Calculated properties

Q: What does DFT (LDA) give for the neutral aluminum vacancy (next to 8 Al and 4 Mo) in tetragonal TiNbMo2Al12 [I4/mmm] (32-atom simulation cell, with respect to the elemental phases) (remark: doubtful: it includes the strain energy of another functional's geometry)?
A: The defect formation energy is 1.30 eV.

Task: estimate the DFT-HSE06 result for the neutral niobium vacancy (site 5 of 5) in tetragonal TaNb14Mo [P4/mmm] (32-atom simulation cell, with respect to the elemental phases) (remark: doubtful: it includes the strain energy of another functional's geometry).
Answer: defect formation energy 2.97 eV

Q: What does SevenNet-0+D3(BJ) (machine-learned potential) give for a neutral lithium interstitial in tetragonal RbCl2F [P4/mmm] (32-atom simulation cell, with respect to the elemental phases)?
A: The defect formation energy is -3.14 eV.

Task: estimate the DFT-PBEsol result for a neutral boron interstitial in tetragonal CrPd14Ag [P4/mmm] (32-atom simulation cell, with respect to the elemental phases).
Answer: defect formation energy -1.00 eV

Q: What does DFT-PBEsol give for neutral antisite bismuth on the barium sublattice in tetragonal Ba2Mg4Sn3Bi [P-4m2] (30-atom simulation cell, with respect to the elemental phases)?
A: The defect formation energy is 2.92 eV.

Task: estimate the DFT (LDA) result for the neutral tantalum vacancy in monoclinic TaIrO4 [C2/m] (48-atom simulation cell, with respect to the elemental phases) (remark: doubtful: it includes the strain energy of another functional's geometry).
Answer: defect formation energy 10.11 eV

Task: estimate the PET-MAD-S 1.6 (machine-learned potential) result for neutral antisite yttrium on the rhodium sublattice in orthorhombic Y5Rh2Pt [Fmmm] (32-atom simulation cell, with respect to the elemental phases) (remark: doubtful: it relaxed to a cell whose proportions differ from the given one's by over 8%).
Answer: defect formation energy 4.00 eV

Q: What does MS-B86bl give for the neutral silicon vacancy (site 1 of 3) in orthorhombic TiSi3O8 [Pmmm] (36-atom simulation cell, with respect to the elemental phases) (remark: doubtful: it includes the strain energy of another functional's geometry)?
A: The defect formation energy is 13.61 eV.

Task: estimate the PET-OMat-S (machine-learned potential) result for a neutral N-on-C antisite (site 1 of 2) in HfTi7C2N2 [Pmm2] (36-atom cell, from the pure elements).
Answer: defect formation energy -2.09 eV

Q: What does optB88-vdW give for neutral antisite selenium on the tellurium sublattice (site 1 of 2) in rhombohedral Zn5Se3Te2 [R3m] (40-atom simulation cell, with respect to the elemental phases) (remark: doubtful: it includes the strain energy of another functional's geometry)?
A: The defect formation energy is -0.70 eV.

Q: What does DFT-r2SCAN give for the neutral nickel vacancy in cubic Ni4CuIn [F-43m] (24-atom simulation cell, with respect to the elemental phases) (remark: doubtful)?
A: The defect formation energy is 0.67 eV.

Task: estimate the PET-OMAD-S (machine-learned potential) result for the neutral tellurium vacancy in rhombohedral Mg2SeTe [R3m] (52-atom simulation cell, with respect to the elemental phases).
Answer: defect formation energy 2.88 eV

Task: estimate the PET-OMat-S (machine-learned potential) result for neutral antisite magnesium on the scandium sublattice in tetragonal MgSc2CSb [P4/mmm] (30-atom simulation cell, with respect to the elemental phases).
Answer: defect formation energy 1.02 eV

Task: estimate the DFT-HSE06 result for neutral antisite cadmium on the mercury sublattice in monoclinic Cd2HgSeTe2 [Cm] (36-atom simulation cell, with respect to the elemental phases) (remark: doubtful: it includes the strain energy of another functional's geometry).
Answer: defect formation energy -0.71 eV

Task: estimate the r²SCAN+rVV10 result for a neutral Ti vacancy (next to 8 Ti) in Ti3In [Fm-3m] (32-atom cell, Ti-rich) (remark: doubtful: it includes the strain energy of another functional's geometry).
Answer: defect formation energy 1.40 eV

Task: estimate the AM05 result for the neutral rubidium vacancy in tetragonal RbKBrI [P4/mmm] (32-atom simulation cell, with respect to the elemental phases) (remark: doubtful: it includes the strain energy of another functional's geometry).
Answer: defect formation energy 4.70 eV